{"formula": "Pb4SnTe5", "sg": "R-3m", "case": "(11-20) surface, 9.1 Å film", "xc": "HSE06", "calculated lowest direct bandgap [eV]": 1.334, "experiment": "Pb0.8Sn0.2Te (alloy, Fm-3m): band gap = 0.21 eV (300 K, p-type, near-surface region, from extrapolation of capacitance curve, electrolyte capacitance-voltage)"}
{"formula": "ordered Hf0.6Zr0.4S2", "sg": "C2/m", "case": "nanosheet, 1 layer", "xc": "r2SCAN+D3(BJ)", "average nearest-neighbour interatomic distance [angstrom]": 2.543, "z_max − z_min of the atomic positions [angstrom]": 2.900, "lattice parameter a [angstrom]": 3.649, "b [angstrom]": 31.57}
{"formula": "CuFeMn2O6", "sg": "R3", "case": "neutral O vacancy (3-fold site), 40-atom cell", "xc": "PBEsol", "average outward movement of the atoms coordinating the defect site [angstrom]": 0.107, "largest displacement magnitude among host-lattice atoms [angstrom]": 0.188}
{"formula": "BiSb3Se2Te4(010)", "sg": "Cm", "case": "6.3 Å film", "xc": "PET-OMAD-S (machine-learned potential)", "surface energy [J/m^2]": 0.41}